Simulation summary

| Compound | Symmetry | Method | Enthalpy of formation [eV/atom] |
|---|---|---|---|
| tetragonal TlAg3Cu4Al8Te16 | I-4 | HSEsol | -0.4 |
| rhombohedral Pb4Bi | R-3m | DFT (r2SCAN) | 0.0 |
| rhombohedral NiSnO3 (nickel(II) stannate) | R3c | r2SCAN+U | -1.7 |
| GaVMoO7 | P-1 | r2SCAN+U | -2.1 |
| monoclinic ordered Sc0.125Ga0.875N | Cm | hybrid DFT (HSE06) | -0.7 |
| triclinic Ti7V(CO3)16 | P-1 | DFT (r2SCAN) | -1.9 |
| cubic Cd2Sb2O7 (cadmium pyroantimonate) | Fd-3m | DFT (r2SCAN) | -1.5 |
| Rb2Au12Sn7 | P-3 | DFT (r2SCAN) | -0.2 |
| monoclinic RbFeTi3O8 | Cm | r2SCAN+U | -2.9 |
| monoclinic Zr2TaTe6 | C2/m | vdW-DF-cx | -0.7 |
| orthorhombic Ti2IrB2 | Pnnm | DFT (r2SCAN) | -1.0 |
| La6Ir3Pt | P21/m | DFT (r2SCAN) | -0.8 |